Computed values

the reaction CH3CH2OH* → CH2CH2OH* + H* on Ru(0001) precovered with 1.3 dmbd per nm², 1.59 nm² cell, dmbd: 2,3-dimethylbutadiene / optB88-vdW//rev-vdW-DF2 (remark: not checked against measurements) / reaction energy for separately adsorbed reactants and products: 0.05 eV